At the r²SCAN with HSE06's shift level, amorphous Ge23Sb18Te48Se11 (remark: a learned potential made the glass; this method failed a lab check: Tauc gap, between like materials) shows a calculated optical band gap (Tauc) of 0.676 eV.

According to r²SCAN with HSE06's shift, melt-quenched amorphous HZO (Hf:Zr = 80:20) (remark: a learned potential made the glass) has a calculated optical band gap (Tauc) of 5.28 eV and a refractive index n at λ = 633 nm of 2.108.

At the r²SCAN with HSE06's shift level, melt-quenched amorphous Zr-Ba-O (cation ratio Zr:Ba = 75:25) (remark: a learned potential made the glass) shows a calculated optical band gap (Tauc) of 5.16 eV and a refractive index n at λ = 633 nm of 2.061.

According to r²SCAN with HSE06's shift, melt-quenched amorphous Nb-Hf-O (cation ratio Nb:Hf = 54:46) (remark: a learned potential made the glass) has a calculated optical band gap (Tauc) of 4.34 eV and a refractive index n at λ = 633 nm of 2.151.

According to r²SCAN with HSE06's shift, melt-quenched amorphous germanium-antimony-tellurium (5 at.% Ge, 22 at.% Sb and 73 at.% Te) (remark: a learned potential made the glass) has a refractive index n at λ = 1550 nm of 5.041.

At the r²SCAN with HSE06's shift level, amorphous As25Ge7Se68 (remark: a learned potential made the glass; this method failed a lab check: Tauc gap, between like materials) shows a calculated optical band gap (Tauc) of 1.60 eV.

At the r²SCAN+rVV10 level, melt-quenched amorphous Ta-Pb-Zr-O (cation ratio Ta:Pb:Zr = 54:25:21) (remark: a learned potential made the glass) shows a mass per unit volume of 7.480 g/cc, a Young's modulus (Y) of 75.2 GPa, a ⟨CN_cation⟩ of 5.90, an avg. bond length of 2.153 Å and a formation energy per atom of -2.89 eV/atom.

At the r2SCAN level, melt-quenched amorphous Ge2Si5Se3 (remark: a learned potential made the glass) shows a static dielectric constant of 13.1.

At the r²SCAN with HSE06's shift level, melt-quenched amorphous germanium-selenium-sulfur (19 at.% Ge, 54 at.% Se and 27 at.% S) (remark: a learned potential made the glass) shows a refractive index n at λ = 1550 nm of 2.323.

According to r²SCAN with HSE06's shift, melt-quenched amorphous As3Te2Se5 (remark: a learned potential made the glass) has a refractive index n at λ = 1550 nm of 3.278.

At the r²SCAN with HSE06's shift level, melt-quenched amorphous germanium-antimony-tellurium-selenium (45 at.% Ge, 8 at.% Sb, 19 at.% Te and 28 at.% Se) (remark: a learned potential made the glass) shows a refractive index n at λ = 1550 nm of 4.279.

According to r²SCAN with HSE06's shift, melt-quenched amorphous gallium-germanium-tellurium (9 at.% Ga, 7 at.% Ge and 84 at.% Te) (remark: a learned potential made the glass) has a refractive index n at λ = 1550 nm of 4.483.

At the r²SCAN+rVV10 level, melt-quenched amorphous SiC9 (mass density 2.252 g cm⁻³) (remark: a learned potential made the glass) shows a Young's modulus (Y) of 232 GPa, an average CN of 3.16, an avg. bond length of 1.550 Å, a formation energy per atom of 0.563 eV/atom and a pressure P of -2.4 GPa.

According to r2SCAN, melt-quenched amorphous germanium-arsenic-tellurium-selenium (17 at.% Ge, 31 at.% As, 23 at.% Te and 29 at.% Se) (remark: a learned potential made the glass) has a static dielectric constant of 13.9.

At the r²SCAN+rVV10 level, amorphous Ti50Si34Al16 oxide (remark: a learned potential made the glass) shows a mass per unit volume of 3.138 g/cc, a Young's modulus (Y) of 94.2 GPa, a ⟨CN_cation⟩ of 4.67, an avg. bond length of 1.806 Å and a formation energy per atom of -3.14 eV/atom.

According to r²SCAN with HSE06's shift, amorphous Al68Si20Lu12 oxide (remark: a learned potential made the glass) has a calculated optical band gap (Tauc) of 5.93 eV and a refractive index n at λ = 633 nm of 1.676.

At the r2SCAN level, melt-quenched amorphous Ge-W-Hf-O (cation ratio Ge:W:Hf = 59:22:19) (remark: a learned potential made the glass) shows a static dielectric constant of 7.64.

According to r²SCAN+rVV10, melt-quenched amorphous Ta-doped TeO2 (10 cation % Ta) (remark: a learned potential made the glass) has a mass per unit volume of 5.871 g/cc, a Young's modulus (Y) of 49.7 GPa, a ⟨CN_cation⟩ of 4.30, an avg. bond length of 1.971 Å and a formation energy per atom of -1.31 eV/atom.

At the r²SCAN with HSE06's shift level, melt-quenched amorphous silicon-tellurium-selenium (48 at.% Si, 23 at.% Te and 29 at.% Se) (remark: a learned potential made the glass) shows a refractive index n at λ = 1550 nm of 2.657.

At the r²SCAN+rVV10 level, melt-quenched amorphous Hf-Ti-Y-Si-O (cation ratio Hf:Ti:Y:Si = 40:31:16:13) (remark: a learned potential made the glass) shows a mass per unit volume of 6.268 g/cc, a Young's modulus (Y) of 122 GPa, a ⟨CN_cation⟩ of 5.88, an avg. bond length of 2.055 Å and a formation energy per atom of -3.52 eV/atom.

According to r2SCAN, amorphous As37Ag5S58 (remark: a learned potential made the glass) has a static dielectric constant of 11.4.

At the r2SCAN level, melt-quenched amorphous ITZO (Sn:In:Zn = 68:16:16) (remark: a learned potential made the glass) shows a static dielectric constant of 15.1.

At the r2SCAN level, melt-quenched amorphous Si30.6Ca10.5Al2.6O18N38.3 (remark: a learned potential made the glass) shows a static dielectric constant of 9.16.

At the r²SCAN+rVV10 level, melt-quenched amorphous Al-Ge-O (cation ratio Al:Ge = 50:50) (remark: a learned potential made the glass) shows a mass per unit volume of 3.836 g/cc, a Young's modulus (Y) of 95.3 GPa, a ⟨CN_cation⟩ of 4.50, an avg. bond length of 1.797 Å and a formation energy per atom of -2.38 eV/atom.

At the r²SCAN+rVV10 level, melt-quenched amorphous Si0.521N0.479:H (29 at.% H, mass density 2.327 g cm⁻³) (remark: a learned potential made the glass) shows a Young's modulus (Y) of 107 GPa, an avg. bond length of 1.783 Å, a formation energy per atom of -0.619 eV/atom and a pressure P of 1.6 GPa.

At the r2SCAN level, melt-quenched amorphous germanium-arsenic-antimony-tellurium (15 at.% Ge, 17 at.% As, 5 at.% Sb and 63 at.% Te) (remark: a learned potential made the glass) shows a static dielectric constant of 26.4.

At the r²SCAN with HSE06's shift level, amorphous Ge40S60 (remark: a learned potential made the glass) shows a refractive index n at λ = 1550 nm of 2.443.

According to r²SCAN with HSE06's shift, melt-quenched amorphous Hf31.9Si2.8O57.5N7.8 (remark: a learned potential made the glass) has a calculated optical band gap (Tauc) of 4.31 eV and a refractive index n at λ = 633 nm of 2.154.

At the r²SCAN+rVV10 level, melt-quenched amorphous Al-Ta-Ti-Si-O (cation ratio Al:Ta:Ti:Si = 52:18:17:13) (remark: a learned potential made the glass) shows a mass per unit volume of 4.345 g/cc, a Young's modulus (Y) of 124 GPa, a ⟨CN_cation⟩ of 4.86, an avg. bond length of 1.845 Å and a formation energy per atom of -3.14 eV/atom.

According to r2SCAN, melt-quenched amorphous Si-Ta-Ti-O (cation ratio Si:Ta:Ti = 63:30:7) (remark: a learned potential made the glass) has a formation energy per atom of -2.941 eV/atom.

According to r2SCAN, amorphous Fe68P17Zr15 (remark: a learned potential made the glass) has a mass per unit volume of 7.014 g/cc, an average CN of 12.1, an avg. bond length of 2.669 Å and a formation energy per atom of -0.240 eV/atom.

According to r2SCAN, melt-quenched amorphous Al-Hf-Ti-O (cation ratio Al:Hf:Ti = 48:37:15) (remark: a learned potential made the glass) has a static dielectric constant of 14.6.